According to r²SCAN, triclinic SrMgSn(PO$_4$)$_2$ in P-1, #2 has a bulk modulus B of 35 GPa.